Calculated properties

Within r2SCAN+rVV10 + harmonic transition-state theory on rescaled r2SCAN geometries and vibrations, He migration by the interstitial mechanism in WSi2 (I4/mmm) (in the fastest direction, within the (001) plane, under 1 bar of He, as if the solution stayed dilute and no compound formed) (remark: not checked against measurements) is found to have a base-10 logarithm of the permeability in atoms per meter per second at 100 °C of -71.1, a base-10 logarithm of the permeability in atoms per meter per second at 400 °C of -32.2 and a base-10 logarithm of the permeability in atoms per meter per second at 800 °C of -14.2.
Within binary-encounter-Bethe (BEB) theory on G0W0 levels//ωB97X-D3(BJ), gaseous ZnMe2(SMe2) (name: (dimethyl sulfide)dimethylzinc) (remark: this method missed its lab check) is found to have a σ<sub>max</sub> (total electron-impact ionization) of 19.5 Å².